* hexagonal ZrTe(11-20) deposited on trigonal BaZnO<sub>2</sub>(10-10): r2SCAN+rVV10 with HSE06 band edges (remark: this method failed a lab check: a barrier's change between two metals on one substrate) n-type Schottky barrier 0.942 eV, p-type Schottky barrier 3.04 eV
* hexagonal BN(0001) covered by hexagonal InGaO<sub>3</sub>(0001): r2SCAN+rVV10 interface separation energy 0.214 J m⁻², shortest interfacial contact distance 2.84 Å, potential step due to the interface dipole -1.36 eV
* trigonal CaSb<sub>2</sub>O<sub>6</sub>(10-12) covered by tetragonal NbGa<sub>3</sub>(112): r2SCAN+rVV10 (remark: this method failed a lab check: work of separation) interface separation energy 1.59 J m⁻²
* monoclinic BaBiO<sub>3</sub>(111) covered by cubic Mo(110): r2SCAN+rVV10 shortest interfacial contact distance 2.05 Å, potential step due to the interface dipole 0.597 eV